First-principles data

MgO(100) (clean surface), surface Mg atom (bonded to 5 O, and to Cl of the adsorbate; level with the adsorbate-free surface's top heavy atom) beside intact adsorbed SiMe3Cl, coverage = 0.71/nm2
functional: r²SCAN on r²SCAN+rVV10 geometries
remark: at best metastable, as a reacted form is lower
Bader charge on Mg in the ground state: 1.68 e
QTAIM charge of Mg in the presence of the core hole, including the hole's charge: 2.27 e